Simulation summary

When substitutional Al on the Ge site (Al_Ge) (next to 3 S and 3 Te) in SnGe2STe2 (space group P3m1) (1/8 substitution) is calculated with N12, the substitution energy is -0.02 eV. We ran PET-OMat-S (machine-learned potential) on substitutional Al on the Sn site (Al_Sn) (site 3 of 3) in Sn5BiSe6 (space group C2/m) (1/20 substitution) (remark: doubtful: it relaxed to a cell whose proportions differ from the given one's by over 8%) and found that its substitution energy is 0.25 eV. We ran PBEsol+D3(BJ) on substitutional Hg on the Cd site (Hg_Cd) in stannite Cu2CdSnTe4 (1/4 substitution) (remark: doubtful: it includes the strain energy of another functional's geometry) and found that its substitution energy is 0.29 eV. We ran r²SCAN+D3(BJ) on substitutional Te on the S site (Te_S) (site 2 of 2) in 4H-tin disulfide (space group P63mc) (1/16 substitution) and found that its substitution energy is 1.02 eV.